Simulation summary

| Compound | Space group | System | Method | Remark | Result | observed |
|---|---|---|---|---|---|---|
| hexagonal SbTm | P6_3/mmc, no. 194 | - | PBEsol | doubtful: the average over energy may be far from the value at the Fermi level itself, and can even change the other way | density of states within about 0.2 eV of the Fermi level 4.199 states/eV per atom | - |
| CsCl-type MgRh | Pm-3m, no. 221 | - | RPBE | - | density of states within about 0.2 eV of the Fermi level 0.643 states/eV per atom; mean Fermi velocity 5.848 10⁵ m/s | - |
| ScSbGe2Te2 | P4mm | +1% biaxial strain in the (001) plane, other dimensions held | PBE | doubtful | density of states within about 0.2 eV of the Fermi level 0.502 states/eV per atom | - |
| monoclinic Br2CuFTa | P2/m, no. 10 | using the VCuBr2F cell parameters | AM05+U | doubtful: a missing or small moment may come from starting with too little spin, or none | density of states within about 0.2 eV of the Fermi level 0.940 states/eV per atom | - |
| orthorhombic AuBi4 | Ccce, no. 68 | using the AuSn4 cell parameters | revPBE+D3(BJ) | doubtful | density of states within about 0.2 eV of the Fermi level 0.473 states/eV per atom | - |
| cubic MoNaS3 | Pm-3m, no. 221 | P = 1.5 GPa | RPBE+SOC | - | density of states within about 0.2 eV of the Fermi level 0.515 states/eV per atom | - |
| rhombohedral C2NbW | R-3m, no. 166 | using the CrNbC2 cell parameters | PBE | - | density of states within about 0.2 eV of the Fermi level 0.401 states/eV per atom; mean Fermi velocity 7.195 10⁵ m/s | - |
| CaSn2Pb | P4/mmm | on the lattice of LaSn2Pb | PBE | doubtful | density of states within about 0.2 eV of the Fermi level 0.367 states/eV per atom; mean Fermi velocity 5.503 10⁵ m/s | - |
| hexagonal AgCo | P-6m2, no. 187 | using the RhCo cell parameters | SCAN | - | density of states within about 0.2 eV of the Fermi level 0.528 states/eV per atom; mean Fermi velocity 5.412 10⁵ m/s; spin polarisation near the Fermi level -52.05 %; largest spin moment on one atom 1.836 μB | - |
| hexagonal B2Ir3Zr | P6/mmm, no. 191 | - | r2SCAN | - | density of states within about 0.2 eV of the Fermi level 0.358 states/eV per atom | - |
| rhombohedral LiO2V | R3m, no. 160 | - | PBEsol | doubtful | density of states within about 0.2 eV of the Fermi level 0.535 states/eV per atom; mean Fermi velocity 2.717 10⁵ m/s | - |
| MoN | P63/mmc | +1% biaxial strain in the (0001) plane | PW91 | - | density of states within about 0.2 eV of the Fermi level 0.379 states/eV per atom | - |
| monoclinic Al4SSe2Te | Cm, no. 8 | - | revPBE | - | density of states within about 0.2 eV of the Fermi level 0.046 states/eV per atom | - |
| TaWIr2 | P4/mmm | - | PBEsol | - | density of states within about 0.2 eV of the Fermi level 0.628 states/eV per atom; mean Fermi velocity 6.210 10⁵ m/s | - |
| monoclinic Ir2NiPtSi4 | Pm, no. 6 | - | PBE | - | density of states within about 0.2 eV of the Fermi level 0.172 states/eV per atom | - |
| LaPd2Sb2 | P4/nmm | - | LAK | - | density of states within about 0.2 eV of the Fermi level 0.334 states/eV per atom | - |
| orthorhombic Pb3Si5 | Amm2, no. 38 | sheared by +1.2% between the [001] and [010] axes | LDA | - | density of states within about 0.2 eV of the Fermi level 0.261 states/eV per atom | - |
| trigonal Ag2AuCl3 | P-3m1, no. 164 | - | PBEsol | doubtful | density of states within about 0.2 eV of the Fermi level 0.043 states/eV per atom | - |
| monoclinic ordered Ni2In1.5Al1.5 | P2/m, no. 10 | +2.4% strain along [100], no Poisson relaxation | PBE | - | density of states within about 0.2 eV of the Fermi level 0.313 states/eV per atom; uniaxial stress, positive in tension 4.562 GPa | - |
| ScV2N2Br | P-6m2 | +4.5% uniaxial strain along [1-100] | WC | - | density of states within about 0.2 eV of the Fermi level 0.759 states/eV per atom | - |
| tetragonal GeNiPt | I-4m2, no. 119 | - | PW91 | - | density of states within about 0.2 eV of the Fermi level 0.328 states/eV per atom; mean Fermi velocity 8.199 10⁵ m/s | - |
| trigonal BCoN2 | P-3m1, no. 164 | P = 8 GPa | rev-vdW-DF2 | - | density of states within about 0.2 eV of the Fermi level 0.324 states/eV per atom | - |
| monoclinic C4HfWZr2 | Cm, no. 8 | uniaxial [001] strain of +1% | TPSS | - | density of states within about 0.2 eV of the Fermi level 0.292 states/eV per atom | - |
| SiSn | P3m1 | - | revPBE | - | density of states within about 0.2 eV of the Fermi level 0.163 states/eV per atom | - |
| cubic AlAuGa | F-43m, no. 216 | under biaxial strain of +4.5% in the (001) plane | WC | - | density of states within about 0.2 eV of the Fermi level 0.327 states/eV per atom; mean Fermi velocity 10.33 10⁵ m/s; energy relative to the unstrained cell 21.20 meV/atom; mean in-plane stress, positive in tension 3.733 GPa | - |
| tetragonal N2NbTi | P4/mmm, no. 123 | uniaxial [100] strain of -2% | PBE | - | density of states within about 0.2 eV of the Fermi level 0.472 states/eV per atom; mean Fermi velocity 7.658 10⁵ m/s; uniaxial stress, positive in tension -6.407 GPa | - |
| tetragonal S5TaV | I4mm, no. 107 | - | PBE | - | density of states within about 0.2 eV of the Fermi level 0.578 states/eV per atom | - |
| rhombohedral C3Hf2NZr2 | R-3m, no. 166 | - | PBEsol | - | density of states within about 0.2 eV of the Fermi level 0.170 states/eV per atom | - |
| Nb6CoCu | Pm-3 | - | r2SCAN | - | density of states within about 0.2 eV of the Fermi level 0.857 states/eV per atom | - |
| rock-salt NTi | - | - | revPBE | - | density of states within about 0.2 eV of the Fermi level 0.435 states/eV per atom; mean Fermi velocity 6.888 10⁵ m/s; Drude plasma energy (mean over directions) 7.562 eV; resistivity times mean free path, ρλ (mean over directions) 6.112 10⁻¹⁶ Ω m² | plasma energy = 7 eV |
| rhombohedral CoCu | R-3m, no. 166 | - | PBEsol | - | density of states within about 0.2 eV of the Fermi level 0.993 states/eV per atom; mean Fermi velocity 3.383 10⁵ m/s; spin polarisation near the Fermi level -65.66 %; largest spin moment on one atom 1.567 μB; energy relative to the P-6m2 structure -11.38 meV/atom | - |
| Hg2PBr | R3m | - | PBE | - | density of states within about 0.2 eV of the Fermi level 0.098 states/eV per atom | - |